- C5H9N2O8Yb (C2221): r2SCAN+rVV10 density of states effective mass for electrons 16 mₑ, 300 K effective density of conduction-band states NC 1.5e+21 cm⁻³, gap to the next-higher conduction band in the same spin channel 0.00 eV, separation between the spin-up and spin-down conduction band minima 3.70 eV, valence-band density-of-states effective mass 17 mₑ, VB effective density of states at 300 K 1.8e+21 cm⁻³
- VTiKCl6 (No. 15): r2SCAN+U+rVV10 density of states effective mass for electrons 16 mₑ, 300 K effective density of conduction-band states NC 1.7e+21 cm⁻³, gap to the next-higher conduction band in the same spin channel 0.00 eV, valence-band density-of-states effective mass 25 mₑ, VB effective density of states at 300 K 3e+21 cm⁻³, spacing between the uppermost valence band and the next one of like spin 0.00 eV
- Cs2C3HO3N3·2H2O (No. 44): r2SCAN density of states effective mass for electrons 3.5 mₑ, 300 K effective density of conduction-band states NC 1.6e+20 cm⁻³, energy separation to the next conduction band 0.45 eV, hole effective mass 11 mₑ, valence-band density-of-states effective mass 16 mₑ, VB effective density of states at 300 K 1.6e+21 cm⁻³
- Li4GeTcO6 (C2): r2SCAN density of states effective mass for electrons 6.4 mₑ, 300 K effective density of conduction-band states NC 4.1e+20 cm⁻³, gap to the next-higher conduction band in the same spin channel 0.15 eV, hole effective mass 6.2 mₑ, valence-band density-of-states effective mass 9.2 mₑ, VB effective density of states at 300 K 7e+20 cm⁻³
- CaSrCs2As2 (No. 115): r2SCAN+rVV10 density of states effective mass for electrons 0.29 mₑ, 300 K effective density of conduction-band states NC 4e+18 cm⁻³, energy separation to the next conduction band 0.12 eV, hole effective mass 1.4 mₑ, valence-band density-of-states effective mass 3.2 mₑ, VB effective density of states at 300 K 1.5e+20 cm⁻³
- CdPbK2Cl6 (No. 99): r2SCAN+rVV10 density of states effective mass for electrons 0.86 mₑ, 300 K effective density of conduction-band states NC 2e+19 cm⁻³, energy separation to the next conduction band 1.91 eV, hole effective mass 0.54 mₑ, valence-band density-of-states effective mass 0.57 mₑ, VB effective density of states at 300 K 1.1e+19 cm⁻³
- Tl2B12H12 (Fm-3): r2SCAN density of states effective mass for electrons 2.1 mₑ, 300 K effective density of conduction-band states NC 7.6e+19 cm⁻³, energy separation to the next conduction band 0.13 eV, hole effective mass 1.1 mₑ, valence-band density-of-states effective mass 1.0 mₑ, VB effective density of states at 300 K 2.6e+19 cm⁻³
- Ti3O8Se (No. 1): r2SCAN density of states effective mass for electrons 2.3 mₑ, 300 K effective density of conduction-band states NC 8.5e+19 cm⁻³, energy separation to the next conduction band 0.34 eV, hole effective mass 3.4 mₑ, valence-band density-of-states effective mass 5.1 mₑ, VB effective density of states at 300 K 2.9e+20 cm⁻³
- CdMgSe2 (No. 156): r2SCAN+rVV10 density of states effective mass for electrons 0.14 mₑ, 300 K effective density of conduction-band states NC 1.3e+18 cm⁻³, energy separation to the next conduction band 2.89 eV, hole effective mass 1.7 mₑ, valence-band density-of-states effective mass 3.6 mₑ, VB effective density of states at 300 K 1.7e+20 cm⁻³
- Rb2Pt(OH)6 (P-3): r2SCAN+rVV10 density of states effective mass for electrons 9.7 mₑ, 300 K effective density of conduction-band states NC 7.6e+20 cm⁻³, energy separation to the next conduction band 0.00 eV, hole effective mass 5.1 mₑ, valence-band density-of-states effective mass 11 mₑ, VB effective density of states at 300 K 9.3e+20 cm⁻³
- IrFe2Sr3O9 (No. 164): r2SCAN+U density of states effective mass for electrons 3.0 mₑ, 300 K effective density of conduction-band states NC 1.3e+20 cm⁻³, gap to the next-higher conduction band in the same spin channel 0.12 eV, hole effective mass 5.6 mₑ, valence-band density-of-states effective mass 11 mₑ, VB effective density of states at 300 K 9.1e+20 cm⁻³
- Ag2(NO3)Br (Pnma): r2SCAN density of states effective mass for electrons 2.7 mₑ, 300 K effective density of conduction-band states NC 1.1e+20 cm⁻³, energy separation to the next conduction band 0.00 eV, hole effective mass 3.0 mₑ, valence-band density-of-states effective mass 6.1 mₑ, VB effective density of states at 300 K 3.8e+20 cm⁻³
- Mn(SO4)F (P-1): r2SCAN+U density of states effective mass for electrons 6.5 mₑ, 300 K effective density of conduction-band states NC 4.1e+20 cm⁻³, gap to the next-higher conduction band in the same spin channel 0.47 eV, separation between the spin-up and spin-down conduction band minima 2.32 eV, hole effective mass 5.2 mₑ, valence-band density-of-states effective mass 6.4 mₑ
- CsRbO2Cl (No. 8): r2SCAN+rVV10 density of states effective mass for electrons 4.5 mₑ, 300 K effective density of conduction-band states NC 2.4e+20 cm⁻³, gap to the next-higher conduction band in the same spin channel 2.69 eV, separation between the spin-up and spin-down conduction band minima 2.63 eV, hole effective mass 5.3 mₑ, valence-band density-of-states effective mass 4.4 mₑ
- MgKSbTe3 (No. 11): r2SCAN+rVV10 density of states effective mass for electrons 0.41 mₑ, 300 K effective density of conduction-band states NC 6.5e+18 cm⁻³, energy separation to the next conduction band 0.43 eV, hole effective mass 0.64 mₑ, valence-band density-of-states effective mass 1.9 mₑ, VB effective density of states at 300 K 6.5e+19 cm⁻³
- SnAl4Te7 (No. 31): r2SCAN+rVV10 density of states effective mass for electrons 2.8 mₑ, 300 K effective density of conduction-band states NC 1.2e+20 cm⁻³, energy separation to the next conduction band 0.00 eV, hole effective mass 1.5 mₑ, valence-band density-of-states effective mass 2.8 mₑ, VB effective density of states at 300 K 1.1e+20 cm⁻³